Task: estimate the r2SCAN+D4 result for WOCl4 [#79].
Answer: highest zone-centre mode frequency (LO/TO splitting included) 921 cm^-1

In experiments on CaS (Fm-3m), the zone-centre LO phonon is 342 cm⁻¹.
Task: estimate the DFT-LDA result for rock-salt CaS.
Answer: highest zone-centre mode frequency (LO/TO splitting included) 353 cm^-1 and longitudinal-optical (LO) phonon frequency at the Brillouin zone center 353 cm^-1

Task: estimate the r²SCAN result for hausmannite (Mn3O4) (remark: with HSE06's ε∞).
Answer: highest zone-centre mode frequency (LO/TO splitting included) 708 cm^-1

Q: What does B3LYP give for double perovskite WMgBa2O6?
A: The highest zone-centre mode frequency (LO/TO splitting included) is 803 cm^-1.

Task: estimate the r2SCAN+rVV10 result for T′-CuNd2O4 [#139] (remark: with HSE06's ε∞).
Answer: highest zone-centre mode frequency (LO/TO splitting included) 630 cm^-1

As measured, KCl (Fm-3m) has a zone-centre LO phonon of 214 cm⁻¹ (infrared reflectivity oscillator fit).
Task: estimate the DFT-LDA result for rock-salt KCl [#225].
Answer: highest zone-centre mode frequency (LO/TO splitting included) 222 cm^-1 and longitudinal-optical (LO) phonon frequency at the Brillouin zone center 222 cm^-1

Experimentally, GaN (F-43m) has a zone-centre LO phonon of 741 cm⁻¹ (zincblende, 300 K, Raman scattering).
Q: What does HSEsol give for zinc-blende GaN [#216]?
A: The highest zone-centre mode frequency (LO/TO splitting included) is 762 cm^-1 and the longitudinal-optical (LO) phonon frequency at the Brillouin zone center is 762 cm^-1.

Task: estimate the PBE0 result for stibnite Sb2S3 [Pnma].
Answer: highest zone-centre mode frequency (LO/TO splitting included) 367 cm^-1

Q: What does PBE0 give for YAG (Al5Y3O12)?
A: The highest zone-centre mode frequency (LO/TO splitting included) is 871 cm^-1.

Measurements on NaF (Fm-3m) find a zone-centre LO phonon of 418 cm⁻¹ (cubic).
Q: What does GGA-PBE give for rock-salt NaF [Fm-3m]?
A: The highest zone-centre mode frequency (LO/TO splitting included) is 389 cm^-1 and the longitudinal-optical (LO) phonon frequency at the Brillouin zone center is 389 cm^-1.

In the lab, C (Fd-3m) shows a zone-centre LO phonon of 1335 cm⁻¹ (diamond).
Task: estimate the GGA-PBEsol result for diamond (C).
Answer: highest zone-centre mode frequency (LO/TO splitting included) 1306 cm^-1

In the lab, CdF2 (Fm-3m) shows a zone-centre LO phonon of 404 cm⁻¹ (fluorite, 298 K).
Task: estimate the PBE+D3 result for cubic CdF2.
Answer: highest zone-centre mode frequency (LO/TO splitting included) 367 cm^-1 and longitudinal-optical (LO) phonon frequency at the Brillouin zone center 367 cm^-1

Q: What does r2SCAN0 give for the potassium niobium oxide KNb3O8 [#63]?
A: The highest zone-centre mode frequency (LO/TO splitting included) is 1050 cm^-1.

Experimentally, Ge (Fd-3m) has a zone-centre LO phonon of 300 cm⁻¹ (diamond, degenerate with TO).
Q: What does HSEsol give for Ge-I?
A: The highest zone-centre mode frequency (LO/TO splitting included) is 307 cm^-1.

Q: What does r2SCANh give for cubic MoAg2O4?
A: The highest zone-centre mode frequency (LO/TO splitting included) is 897 cm^-1.

Q: What does r2SCAN+D4 give for the zirconium tin sulfide ZrSnS3 [#62]?
A: The highest zone-centre mode frequency (LO/TO splitting included) is 337 cm^-1.